{"formula": "SeZr₂", "sg": "P6₃/mmc", "case": "(11-20) surface plane, d_slab = 5.2 Å", "xc": "HISS", "density of states within about 0.2 eV of the Fermi level [states/eV per atom]": 0.752}
{"formula": "Ta4Ru3Al", "sg": "P4/mmm", "case": "(110) surface, 10.6 Å film", "xc": "DFT-HSE06", "density of states within about 0.2 eV of the Fermi level [states/eV per atom]": 0.363}
{"formula": "AuCa₂Pt", "sg": "P2₁/m", "xc": "HISS", "density of states within about 0.2 eV of the Fermi level [states/eV per atom]": 0.266}
{"formula": "Mo₂Ta₃W₃", "sg": "Immm", "case": "(010) surface plane, d_slab = 11.3 Å", "xc": "DFT-PBEsol", "density of states within about 0.2 eV of the Fermi level [states/eV per atom]": 0.618}
{"formula": "C₂CrNb₂W", "sg": "P4mm", "case": "(110) surface plane, d_slab = 11.1 Å", "xc": "HISS", "density of states within about 0.2 eV of the Fermi level [states/eV per atom]": 0.337}
{"formula": "MnMoNbTa", "sg": "F-43m", "case": "(110) surface plane, d_slab = 11.0 Å", "xc": "DFT-HSE06", "density of states within about 0.2 eV of the Fermi level [states/eV per atom]": 0.469, "spin polarisation near the Fermi level [%]": -29.87, "largest spin moment on one atom [μB]": 4.050}
{"formula": "RuIr3Co", "case": "(001) film, about 10 Å thick (on the ordered crystal's own axes), with Ni for the outermost Ir", "xc": "DFT-HSE06", "density of states within about 0.2 eV of the Fermi level [states/eV per atom]": 0.458, "spin polarisation near the Fermi level [%]": -1.01, "largest spin moment on one atom [μB]": 2.304}
{"formula": "N₃Y₂Zr₂", "sg": "C2/m", "case": "(001) surface plane, d_slab = 5.5 Å", "xc": "DFT-r2SCAN", "density of states within about 0.2 eV of the Fermi level [states/eV per atom]": 0.913}
{"formula": "Ni₅Ta", "sg": "C2/m", "xc": "DFT-PBEsol", "density of states within about 0.2 eV of the Fermi level [states/eV per atom]": 0.802}
{"formula": "HfSi (hafnium monosilicide)", "case": "(001)-oriented film, roughly 8 Å in thickness, outermost Hf sites occupied by Pt", "xc": "DFT-PBEsol", "density of states within about 0.2 eV of the Fermi level [states/eV per atom]": 0.695}
{"formula": "CrMo", "case": "(110)-oriented film, roughly 10 Å in thickness, outermost Cr sites occupied by Ti", "xc": "v2-sregTM", "density of states within about 0.2 eV of the Fermi level [states/eV per atom]": 0.733}
{"formula": "Ge₃Rh₅", "sg": "Pbam", "case": "(100) surface plane, d_slab = 13.5 Å", "xc": "DFT-r2SCAN", "density of states within about 0.2 eV of the Fermi level [states/eV per atom]": 0.619}
{"formula": "TiSTe", "sg": "P2/m", "case": "sheet, 1 layer", "xc": "rVV10", "density of states within about 0.2 eV of the Fermi level [states/eV per atom]": 0.317}
{"formula": "Al₃Ir₂Mn", "sg": "P4/mmm", "case": "(110) surface plane, d_slab = 8.3 Å", "xc": "r2SCAN+rVV10", "density of states within about 0.2 eV of the Fermi level [states/eV per atom]": 0.456, "spin polarisation near the Fermi level [%]": -16.03, "largest spin moment on one atom [μB]": 4.115}
{"formula": "Al₃Cu₂NiZr₃", "sg": "P-62m", "xc": "HISS", "density of states within about 0.2 eV of the Fermi level [states/eV per atom]": 0.304}
{"formula": "Ag₂CuMg", "case": "(100)-oriented film, thickness ≈ 10 Å, indexed as {110} in the underlying tetragonal cell, Cd substituted for the outermost Ag", "xc": "HSE12s+SOC", "density of states within about 0.2 eV of the Fermi level [states/eV per atom]": 0.254}
{"formula": "PdSn", "case": "(110)-oriented film, roughly 10 angstroms thick", "xc": "DFT-r2SCAN", "remark": "doubtful", "density of states within about 0.2 eV of the Fermi level [states/eV per atom]": 0.344}
{"formula": "CrFeSb₄", "sg": "P2/m", "case": "(110) surface plane, d_slab = 5.5 Å", "xc": "DFT-PBEsol", "density of states within about 0.2 eV of the Fermi level [states/eV per atom]": 0.496, "spin polarisation near the Fermi level [%]": 1.62, "largest spin moment on one atom [μB]": 1.640}
{"formula": "Ca2Ag6Zn", "sg": "P-3m1", "case": "(10-10) surface, 10.1 Å film", "xc": "PBEsol+D3", "remark": "doubtful", "density of states within about 0.2 eV of the Fermi level [states/eV per atom]": 0.421}
{"formula": "Al₃CuPt", "sg": "P3m1", "xc": "DFT-PBEsol", "density of states within about 0.2 eV of the Fermi level [states/eV per atom]": 0.202, "shear modulus (Hill average) [GPa]": 74.81, "Young's modulus (Hill average) [GPa]": 189.4, "elastic constant C11 [GPa]": 220.6, "elastic constant C12 [GPa]": 92.67, "elastic constant C13 [GPa]": 71.51}
{"formula": "Fe₅NiPd₃Pt", "sg": "P4mm", "case": "(110) surface plane, d_slab = 7.5 Å", "xc": "HSE03", "density of states within about 0.2 eV of the Fermi level [states/eV per atom]": 0.373, "spin polarisation near the Fermi level [%]": -23.22, "largest spin moment on one atom [μB]": 3.574}
{"formula": "Sr2Cu", "sg": "Pnma", "case": "(010) surface, 8.6 Å film", "xc": "DFT-r2SCAN", "density of states within about 0.2 eV of the Fermi level [states/eV per atom]": 0.831}
{"formula": "RuRhZnSn", "sg": "F-43m", "case": "(110) surface, 8.7 Å film", "xc": "DFT-HSE06", "remark": "doubtful", "density of states within about 0.2 eV of the Fermi level [states/eV per atom]": 0.358}
{"formula": "Co2Cu5", "sg": "I4/mmm", "xc": "DFT-PBEsol", "density of states within about 0.2 eV of the Fermi level [states/eV per atom]": 0.608, "spin polarisation near the Fermi level [%]": -46.28, "shear modulus (Hill average) [GPa]": 73.54, "Young's modulus (Hill average) [GPa]": 194.4, "elastic constant C11 [GPa]": 308.9, "elastic constant C12 [GPa]": 79.04}